First-principles data

Task: estimate the hybrid DFT (HSE06) result for ordered In0.8Ga0.2P (I-4, No. 82) (uniaxial strain ε = -3% along [100]).
Answer: theoretical band gap 1.50 eV
Experiment gives unstrained In0.8Ga0.2P (alloy, F-43m) a band gap of 1.54 eV (single crystal, 300 K, direct, absorption).

Task: estimate the TPSS result for In2B2P3As (P-4m2) (remark: doubtful: it includes the strain energy of another functional's geometry).
Answer: formation energy 0.12 eV/atom

Task: estimate the optPBE-vdW result for Ti6Co4CuAg (I4/mmm, No. 139).
Answer: volume 14.2 Å³/atom

Q: What does DFT (PBEsol) give for Ca2ScS3 (P-3m1, No. 164)?
A: The elastic constant C33 is 132.9 GPa, the elastic constant C44 is 64.78 GPa, the Poisson's ratio (Hill average) is 0.222, the longitudinal speed of sound in a polycrystal is 6.892 km/s, the transverse speed of sound in a polycrystal is 4.121 km/s and the elastic Debye temperature is 498.7 K.

Task: estimate the PBEsol+SOC result for ScTiMn4 (F-43m, No. 216) (-3% (111) biaxial strain).
Answer: theoretical band gap 0.00 eV

Q: What does DFT (r2SCAN) give for Y2La2O (P4/mmm)?
A: The formation energy is -1.17 eV/atom.

Task: estimate the DFT (r2SCAN) result for GaAl3P3N (Pmm2, No. 25).
Answer: volume 17.4 Å³/atom

Q: What does DFT-LDA give for YB (R-3m)?
A: The density of states within about 0.2 eV of the Fermi level is 0.804 states/eV per atom and the mean Fermi velocity is 3.213 10⁵ m/s.